Computed values

At the RPBE on r2SCAN geometries level, Te on Mo's site at the coherent twin boundary on (112) in Mo (Im-3m) (remark: not checked against measurements) shows a segregation energy (on the site nearest the fault plane, negative if bound) of -0.342 eV and a segregation energy (on the lowest site near the fault, negative if bound) of -0.371 eV.
At the r2SCAN+rVV10 level, zinc blende Al0.67Sc0.33N with compensating vacancies on 4.17% of the cation sites and compensating vacancies on 4.17% of the N sites (stress-free, one quasi-random Al30Sc16N46 cell) (remark: not checked against measurements) shows an energy relative to the wurtzite phase of 130.6 meV per formula unit.
According to ωB97M-V//ωB97X-D3(BJ), the gas-phase dissociation Zr(NMe2)2(OH)⁻ → Zr(NMe2)2⁻ + OH (remark: not checked against measurements) has a dissociation energy at 0 K of 5.38 eV.
According to r2SCAN-D4//ωB97X-D3(BJ), the CH + H⁻ channel of DEA to gaseous CH2 (remark: not checked against measurements) has a thermochemical threshold energy at 0 K of 4.01 eV.